First-principles data

Q: What does DFT (r2SCAN) give for interstitial W in alpha-Al2O3 (space group R-3c) (net spin 1 μB at charge +3 and 2 μB at charge +2, in a metastable form at charge +3) (remark: one charge is never the lowest (negative U); the same atoms are lower as another defect; such barriers missed their lab check, and real ones can be far lower)?
A: The Marcus hole-capture barrier, q = +2 is 0.36 eV.

Task: estimate the hybrid DFT (HSE06) result for a phosphorus atom occupying a silicon lattice site complexed with a vacancy on the silicon sublattice in zinc blende SiGe (an ordered alloy, net spin 0 μB at charge +1 and 1 μB at charge 0) (remark: the same atoms are lower as another defect; the spin is unsure; such barriers missed their lab check, and real ones can be far lower).
Answer: ΔE$_{b}$ for e⁻ capture (Marcus), initial charge state +1 1.62 eV and Marcus hole-capture barrier, q = 0 0.01 eV

Task: estimate the hybrid DFT (HSE06) result for substitutional palladium in diamond-cubic Ge (space group #227) (net spin 0 μB at charge 0 and 1 μB at charge -1) (remark: the spin is unsure; other motions may carry the capture; the carrier changes its orbital on the way; such barriers missed their lab check, and real ones can be far lower).
Answer: Marcus hole-capture barrier, q = -1 0.20 eV

Q: What does DFT (r2SCAN) give for a carbon atom occupying a silicon lattice site complexed with a carbon atom occupying a silicon lattice site in beta-Si$_{3}$N$_{4}$ (net spin 0 μB at charge -2 and 1 μB at charge -3, in a metastable form at charge -2) (remark: it has rearranged away from the named sites; one charge is never the lowest (negative U); other motions may carry the capture; the carrier changes its orbital on the way; one vibration describes it poorly; such barriers missed their lab check, and real ones can be far lower)?
A: The Marcus hole-capture barrier, q = -3 is 0.09 eV.

Q: What does hybrid DFT (HSE06) give for a carbon atom occupying an oxygen lattice site in monoclinic ZrO$_{2}$ (space group #14) (on the O site with 3 Zr neighbours at a mean 2.09 Å, net spin 0 μB at charge +6 and 1 μB at charge +5) (remark: it has rearranged away from the named sites; one charge is never the lowest (negative U); an unsure charge correction; such barriers missed their lab check, and real ones can be far lower)?
A: The ΔE$_{b}$ for e⁻ capture (Marcus), initial charge state +6 is 0.03 eV.

Task: estimate the hybrid DFT (HSE06) result for a scandium atom occupying a silicon lattice site complexed with an interstitial hydrogen atom in 4H-SiC (on the quasi-cubic site of Si, net spin 1 μB at charge -1 and 0 μB at charge -2, in a metastable form at charge -1) (remark: one charge is never the lowest (negative U); other motions may carry the capture; such barriers missed their lab check, and real ones can be far lower).
Answer: Marcus hole-capture barrier, q = -2 0.26 eV

Q: What does DD-r2SCAN give for Sb on La's site in hexagonal La2O3 (space group P-3m1) (net spin 0 μB at charge 0 and 1 μB at charge -1) (remark: one charge is never the lowest (negative U); the host also self-traps holes; from an extrapolated curve; such barriers missed their lab check, and real ones can be far lower)?
A: The Marcus hole-capture barrier, q = -1 is 1.09 eV.

Task: estimate the HISS result for substitutional tin complexed with an interstitial nickel atom in c-Si (net spin 1 μB at charge +1 and 0 μB at charge 0) (remark: the pair isn't bound at some charges; such barriers missed their lab check, and real ones can be far lower).
Answer: ΔE$_{b}$ for e⁻ capture (Marcus), initial charge state +1 1.82 eV, classical hole trapping barrier from configuration-coordinate potential energy curves, defect charge 0 before capture 0.20 eV and Marcus hole-capture barrier, q = 0 0.19 eV